DFT results

| Crystal | Symmetry | Functional | V/N [Å3/atom] |
|---|---|---|---|
| Ag2SiTeO6 | R3 | r2SCAN+rVV10 | 12.1 |